Calculated properties

A (11-20) slab of CdPbSnTe3 (P3m1, trigonal) (t_film = 6.6 Å) was studied in DFT (PBEsol) (remark: doubtful: the cell's symmetry or starting geometry may have kept it from a lower structure), where its γ_surf equals 0.41 J/m^2.
Se substituting for N (next to 2 Ga and 2 In) in In2GaN2As (C2) (1 in 10) was studied in r2SCAN meta-GGA, where its electronic density of states near the Fermi level (within about 0.4 eV) equals 0.090 states/eV per atom.
Within DFT (PBEsol), a (11-20) slab of Al2CS (R3m, rhombohedral) (t_film = 8.6 Å) is found to have a conduction band minimum below the vacuum level of 4.08 eV.
The (110) surface of zinc-blende SnC (F-43m) (5.3 Å film, hydrogen-capped) was studied in DFT-LDA, where its conduction band minimum below the vacuum level equals 2.52 eV.
Within DFT (PBEsol), beta-tin (I41/amd, tetragonal) is found to have an electronic density of states near the Fermi level (within about 0.2 eV) of 0.471 states/eV per atom and a mean Fermi velocity ⟨v_F⟩ of 12.85 10⁵ m/s.
Within DFT (PBE), a neutral Al antisite on the Li site in alpha-lithium aluminate (64-atom simulation cell) is found to have a mean radial displacement of the defect's first coordination shell (positive outward) of 0.107 angstrom and a maximum atomic displacement in the host lattice of 0.134 angstrom.
Within Stillinger-Weber (force field), Hg2ZnTeS2 (Imm2) is found to have an isotropic aggregate V_S of 1.857 km/s and a Debye temperature derived from elastic moduli of 209.4 K.
The (010) surface of monoclinic ZrO2 (P21/c) (10.5 Å film) was studied in DFT-LDA, where its conduction band minimum below the vacuum level equals 1.85 eV. In the lab, ZrO2 (phase not stated) shows an electron affinity of 2.07 eV.
Substitutional Pb on the In site in ordered GaAl0.5In0.5O3 (R3, rhombohedral) (1 out of 4) was studied in DFT (PBEsol), where its total magnetic moment per cell equals 0.924 μ_B and its maximum atom-resolved spin moment equals 0.228 μ_B.
Within MACE-MPA-0 (machine-learned potential), a (110) slab of Al2CoRu (Fm-3m, cubic) (t_film = 6.2 Å) is found to have a γ_surf of 2.18 J/m^2.
Within DFT (PBEsol), P substituting for Se in a sheet of Ge2S3Se (1 in 6) (remark: doubtful) is found to have an energy of substitution of 1.41 eV.
Within WC, substitutional Ca on the Y site in a sheet of InSSe2Y (x_Ca = 14.3%) is found to have a computed max. energy gap near E_F of 1.645 eV and a computed electronic gap between occupied and empty levels of 0.000 eV.